crystal	symmetry	case	method	work function φ [eV]
hexagonal DyLiSn (10-11) surface	P63mc	top layer Li, then 2 Sn and LiDy4	DFT (r2SCAN)	3.57